Calculated properties

β-NaVO3 [Pnma]; r²SCAN+rVV10; net spin moment 0.0 μ_B/atom